First-principles data

MnCe2Tl3S6 [C2/m] by HSE06 -> computed band gap Eg 0.2 eV
CoTiP2O8 [P-1] by HSE06 -> computed band gap Eg 3.5 eV